Calculated properties

mBEEF gives ordered Hf₄.₅Ti₀.₅In [P4/mmm, No. 123] a DOS within ~0.4 eV of E_F of 1.031 states/eV per atom. LDA predicts that Ga₂Mg₅Ba [Immm, No. 71] has a DOS within ~0.4 eV of E_F of 0.416 states/eV per atom.